Computed values

DFT-PBEsol gives Cd on the Ca site (Cd_Ca) in barium calcium iron oxide BaCaFe₂O₆ (P4/mmm, no. 123) (1 in 4) a substitution energy of 5.04 eV.
BEEF-vdW gives B on the Si site (B_Si) in titanium osmium ruthenium silicide TiOsRuSi (F-43m, no. 216) (1 in 8) a substitution energy of 2.72 eV.
DFT-PBEsol gives C on the N site (C_N) in titanium zinc indium nitride Ti₄ZnInN₂ (P-6m2, no. 187) (1 in 8) a substitution energy of 1.83 eV.
SOGGA predicts that Ga on the Al site (Ga_Al) (site 1 of 5) in MgLa₂Al₇ intermetallic (P-4m2, no. 115) (1 in 28) has a substitution energy of -0.23 eV.
DFT-PBEsol gives Cu on the Ni site (Cu_Ni) in strontium nickel silicide Sr₂NiSi₃ (Pmm2, no. 25) (1 in 4) a substitution energy of 0.31 eV.
DFT-HSE06 gives Nb substituting for V in Zn3V2O8 (Cmce) (1 in 4) a substitution energy of -0.69 eV.
vdW-DF gives As on the Sb site (As_Sb) in In₄P₃Sb (Amm2, no. 38) (1 in 4) (remark: doubtful: it includes the strain energy of another functional's geometry) a substitution energy of -0.45 eV.
AM05 gives Sn on the Al site (Sn_Al) in PtZn₂Al intermetallic (P6₃/mmc, no. 194) (1 in 8) (remark: doubtful: it includes the strain energy of another functional's geometry) a substitution energy of 1.05 eV.
r²SCAN+SOC predicts that Al on the Zr site (Al_Zr) (site 2 of 2) in zirconium tantalum tungsten carbide Zr₂Ta₂WC₅ (Cm, no. 8) (1 in 6) (remark: doubtful: it includes the strain energy of another functional's geometry) has a substitution energy of 2.89 eV.
r²SCAN+SOC predicts that Ga on the Al site (Ga_Al) in magnesium aluminum selenide MgAl₂Se₄ (P-42m, no. 111) (1 in 8) (remark: doubtful: it includes the strain energy of another functional's geometry) has a substitution energy of 0.81 eV.
BLYP predicts that Hf on the Ca site (Hf_Ca) in Ca₂Zn₃InGa₄ intermetallic (C222, no. 21) (1 in 6) (remark: doubtful: it includes the strain energy of another functional's geometry) has a substitution energy of 2.23 eV.
DFT-r2SCAN gives C substituting for P in YCo2SiP (I4mm) (1 in 5) (remark: doubtful: this method may have relaxed the cell to another structure than the given one) a substitution energy of 3.15 eV.
DFT-HSE06 gives I substituting for S in InS (Pnnm) (1 in 16) (remark: doubtful: it includes the strain energy of another functional's geometry) a substitution energy of 1.65 eV.
GAM gives Ge on the Bi site (Ge_Bi) in monoclinic Ba₂BiSbO₆ (1 in 4) (remark: doubtful: it includes the strain energy of another functional's geometry) a substitution energy of 0.55 eV.
WC gives Ga substituting for Ni in Ba3NiO4 (R-3c) (1 in 4) (remark: doubtful: it includes the strain energy of another functional's geometry) a substitution energy of -1.32 eV.
PET-OMat-S (machine-learned potential) gives Ir on the vanadium site (Ir_V) in B2 VRu (1 in 16) a substitution energy of 0.17 eV.
DFT-PBEsol gives Pb substituting for In (next to 4 Ga and 8 In) in In6GaBi (P4/mmm) (1 in 24) (remark: doubtful) a substitution energy of 0.20 eV.
DFT-HSE06 predicts that In on the Ga site (In_Ga) in La₂Ni₂Ga intermetallic (C2/c, no. 15) (1 in 6) has a substitution energy of 0.30 eV.
DFT-HSE06 predicts that Zn on the Ga site (Zn_Ga) (site 3 of 5) in InGa₅As₄Sb₂ (Pmm2, no. 25) (1 in 10) (remark: doubtful: it includes the strain energy of another functional's geometry) has a substitution energy of 0.59 eV.
r²SCAN+rVV10 gives Al on the Pt site (Al_Pt) (site 1 of 5) in Pt₁₂InSn₃ intermetallic (P4/mmm, no. 123) (1 in 24) a substitution energy of -0.72 eV.
PET-OMat-S (machine-learned potential) gives Sn on the Ga site (Sn_Ga) in sodium gallium iodide Na₃GaI₄ (I4/mmm, no. 139) (1 in 4) a substitution energy of 0.97 eV.
DFT-HSE06 gives Sb substituting for Ir in A15 V3Ir (Pm-3n) (1 in 8) a substitution energy of 2.26 eV.
DFT (LDA) predicts that O on the S site (O_S) (site 2 of 6) in ScAs₃S₆ (P2₁/m, no. 11) (1 in 24) (remark: doubtful: it includes the strain energy of another functional's geometry) has a substitution energy of -0.79 eV.
vdW-DF2 predicts that Ca substituting for Ti in β-Al2TiO5 (Cmcm) (1 in 6) (remark: doubtful: it includes the strain energy of another functional's geometry) has a substitution energy of 4.94 eV.